Q: What does hybrid DFT (HSE06) give for C replacing Si near the SiO2/4H-SiC interfaces on both polar faces (model 3) (3.2 Å inside 4H-SiC from interface 1, where its Si face (0001) meets SiO2, site bonded to 4 C) (remark: one site in one model)?
A: The net spin moment of the cell at charge -1 is 1 Bohr magnetons, the shortest interatomic distance from the C atom to a bonded neighbor, C, charge state -1 is 1.565 Å, the IAO charge of the C atom, charge state -1 is -0.75 e and the largest atomic Hirshfeld spin population, on C, charge state -1 is 0.51 Bohr magnetons.